Simulation summary

We ran r2SCAN+rVV10 on Ca2LaScSe4 (No. 10) and found that its atomic volume is 24.9 Å³/atom.
When Sr2Rh5Ge4 (No. 69) is calculated with r2SCAN meta-GGA, the ratio of absorption cross-section to particle volume for a small sphere suspended in water at wavelengths of 400 to 700 nm is 21 μm²/μm³ and the ratio of absorption cross-section to particle volume for a small sphere suspended in water at wavelengths of 700 to 1350 nm is 5.5 μm²/μm³.
We ran r2SCAN meta-GGA on L12 Ni3Sn and found that its shear modulus is 86.3 GPa, its Young's modulus is 224 GPa, its Poisson's ratio is 0.30, its ρ_calc is 9.76 g/cc, its bulk modulus (K) is 187 GPa and its elastic anisotropy index Aᵁ is 0.47.
We ran r2SCAN+rVV10 on C10H8Cl2O4 (No. 2) and found that its mean atoms-in-molecules (AIM) charge on C is 0.45 e, its mean atoms-in-molecules (AIM) charge on H is 0.09 e, its mean atoms-in-molecules (AIM) charge on O is -1.19 e and its mean atoms-in-molecules (AIM) charge on Cl is -0.20 e.
When Cs2SrP4O12 (No. 82) is calculated with r2SCAN+SOC, the hole-band spin splitting is 5 meV and the conduction-band spin splitting Δ_c is 0.00 meV.
We ran r2SCAN+SOC on AuIrS2 (No. 15) and found that its hole-band spin splitting is 0.00 meV, its spin-splitting parameter α of the valence band is 0.00 eV Å, its conduction-band spin splitting Δ_c is 0.00 meV and its spin-splitting parameter α of the conduction band is 0.00 eV Å.
We ran r2SCAN meta-GGA on TlFe2S3 (No. 11) and found that its m_h* (6° from c) is 1.6 m_0, its effective hole mass along a direction tilted 6° from the normal to the b–c plane is 3.0 m_0 and its m_h* (∥ b) is 3.6 m_0.
When SrV2O5 (No. 59) is calculated with r2SCAN+U shifted to the HSE06 gap, the threshold energy for direct absorption of 1 per micrometer is 3.36 eV, the theoretical absorption threshold measured from the band-gap energy is 0.07 eV, the threshold energy for direct absorption of 10 per micrometer is 3.84 eV, the direct optical absorption coefficient α at λ = 589 nm is 0.00 per μm and the ideal solar cell efficiency for a 0.5 μm thick absorber with direct absorption only is 1.9 %.
We ran r2SCAN meta-GGA on Na3PdRh3O8 (No. 166) and found that its electron DOS effective mass is 3.6 m_0, its conduction band effective density of states N_c at room temperature is 1.7e+20 per cm³, its energy separation between the two lowest conduction bands is 0.29 eV, its m_h* is 7.4 m_0, its hole density-of-states effective mass is 16 m_0 and its effective density of states for holes at room temperature is 1.6e+21 per cm³.
We ran r2SCAN meta-GGA on HfFeRuSi (No. 216) and found that its m_e* is 1.20 m_0.
We ran r2SCAN+U on Cs2TlUBr6 (Pmmn) and found that its net magnetization is 0.30 μ_B/atom.
We ran r2SCAN+rVV10 on MoO2(TeO3) (P21/c) and found that its m_e* is 3.00 m_0.